DFT results

- Mn5Sc3Ti4O16 (space group Pm): r2SCAN largest local moment 4.09 μ_B, saturation magnetisation μ_0M_s 0.43 T, energy gain of the FM state over the most stable alternative spin configuration -41 meV per magnetic atom
- GaV2O4 (space group I4_1/amd): r2SCAN largest local moment 1.78 μ_B, saturation magnetisation μ_0M_s 0.00 T, abs(P(E_F)) 0.00 %, energy gain of the FM state over the most stable alternative spin configuration -186 meV per magnetic atom
- CaMnGaO4 (space group Pmc2_1): r2SCAN+U largest local moment 3.40 μ_B, saturation magnetisation μ_0M_s 0.00 T, energy gain of the FM state over the most stable alternative spin configuration -38 meV per magnetic atom
- Sc7Co8Sn7 (space group R3): r2SCAN largest local moment 1.55 μ_B, saturation magnetisation μ_0M_s 0.00 T, abs(P(E_F)) 0.00 %, energy gain of the FM state over the most stable alternative spin configuration -37 meV per magnetic atom
- Hg10Zn6BeTcO18 (space group P1): HSEsol (remark: the magnetic order is undecided) largest local moment 1.68 μ_B, saturation magnetisation μ_0M_s 0.06 T, energy gain of the FM state over the most stable alternative spin configuration 0.0 meV per magnetic atom
- CaMnGeO4 (space group P2_1/c): r2SCAN+U largest local moment 4.27 μ_B, saturation magnetisation μ_0M_s 0.00 T, energy gain of the FM state over the most stable alternative spin configuration -6 meV per magnetic atom
- Mn(SeO3)2 (manganese(IV) selenite) (space group P2_1/c): HSE06 (remark: the magnetic order is undecided) largest local moment 2.59 μ_B, saturation magnetisation μ_0M_s 0.00 T
- CrNi23Sn8 (space group Amm2): r2SCAN largest local moment 2.98 μ_B, saturation magnetisation μ_0M_s 0.00 T, abs(P(E_F)) 0.00 %, energy gain of the FM state over the most stable alternative spin configuration -9 meV per magnetic atom